Calculated properties

Formula  Space group  System  Method  Surface energy γ [J m-2]
CaAgF4(111) surface  I4/mcm  -  r2SCAN  0.63
Cs2NiAs2(011) surface  Pmma  spin-restricted  r2SCAN  0.16
cubic Cs2CuSbCl6(111) surface  -  -  r2SCAN  0.12
FeCuGa(11-24) surface  P6_3/mmc  -  r2SCAN  1.65